Simulation summary

Formula, Space group, System, Theory, Calculated band-gap energy [eV], expt.
CoNi2, -, "film, in (0001) orientation,, approximately 12 Å thick, {111} in cubic notation", PBEsol, 0.00, -
Pd3Au3Cu2(100), Immm, 3.9 Å thick layer, rev-vdW-DF2, 0.00, -
Nb2Co2Cu, P4/mbm, -, HSE06, 0.00, -
CaLa2ZrO6, R-3, "(10-10) surface, 5.2 Å film", HSE06, 4.04, -
ZrSe2, Pca21, "(100) surface, 13.3 Å film", HSE06@PBE, 1.74, "bulk ZrSe2 (1T, P-3m1): band gap = 1.1 eV"
Rb2KOCl(110), Cmcm, 7.9 Å thick layer, HSE06, 1.69, -
LaYS3(010), P21/m, 11.9 Å thick layer, HSE06, 2.35, -
half-Heusler NaCdAs, -, -, HSE06, 0.25, -
Li2CaAg2As2(10-11), R-3m, 11.2 Å thick layer, SCAN+rVV10, 0.31, -
Ge6TeSe5(010), Cm, 5.9 Å thick layer, PBE0@PBE, 2.10, -
Sc5SbSe5, C2/m, "(100) surface, 5.8 Å film", HSE06, 0.51, -
La3Fe2N3P2(100), I4/mmm, 5.6 Å thick layer, HISS, 0.00, -
Zr4GeC2As, P-6m2, -, PBEsol, 0.00, -
RhNi3Se8, P-3m1, -, rVV10, 0.00, -
Ta5Tl3, Cmmm, -, optB88-vdW, 0.00, -
CuAsSe2, -, "film, in (100) orientation,, thickness ≈ 8 Å, indices referred to the ordered cell", PBEsol, 0.33, -
KRh2P2, I4/mmm, "(101) surface, 11.1 Å film", HSE06, 0.00, -
NiCuAl2(11-20), R3m, 8.2 Å thick layer, PBEsol, 0.00, -
Ag2BrCl3, Pm, "2D slab, layer count 5", LDA, 0.00, -
CaZnSn(001), Pnma, 4.0 Å thick layer, PBEsol, 0.29, -
Ba2Pd6CuP, R-3m, "(11-20) surface, 6.8 Å film", r2SCAN, 0.00, -
CaCuIn2, Cmcm, -, HSE06, 0.00, -
Ag4Sc4CdIn3Al4, Immm, -, r2SCAN, 0.00, -
Sc2InN, -, "(10-10) film, about 14 Å thick (on the ordered crystal's own axes)", HISS, 0.00, -
MgCd3STe3, R3m, "(11-20) surface, 6.7 Å film", HISS, 2.83, -
SrRuSi2(010), P21/m, 8.1 Å thick layer, HSE12s, 0.00, -
La2RuAlO6, R-3, "(11-20) surface, 8.3 Å film", r2SCAN, 0.50, -
MgGa2SeSTe2, P1, -, r2SCAN, 2.13, -
ScInSe2, R-3m, -, LDA, 0.17, -
La3Ir2PtSn3(10-10), P-62m, 19.4 Å thick layer, r²SCAN+SOC, 0.00, -
Au3Cu(100), Pmmn, 11.6 Å thick layer, r2SCAN, 0.00, "bulk Au3Cu (ordered L1_2, Pm-3m): band gap = 0 eV (metallic, no gap)"
Zr4CN2O, Cmmm, -, r2SCAN, 0.00, -